First-principles data

compound	symmetry	theory	refractive index in HSE06	birefringence in HSE06
ScBN2	I-42d	HSE06, on the structure from r2SCANh, of the electrons alone, at long wavelengths	2.621	0.173
YOBr	P4/nmm	HSE06, on the structure from r2SCAN+D4, of the electrons alone	1.944	0.140
Li3BN2	C2/m	HSE06, on the structure from r2SCAN, of the electrons alone	1.890	0.301
Zn(OCN)2	C2/m	HSE06, on the structure from r2SCAN+rVV10, of the electrons alone, at long wavelengths	1.682	0.446